Computed values

| Formula | Space group | Theory | Remark | Directional harmonic mean hole mass ⟨1/m_h*⟩⁻¹ [m_0] |
|---|---|---|---|---|
| trigonal Li2SiF6 | P321, trigonal | r²SCAN | doubtful | 4.674 |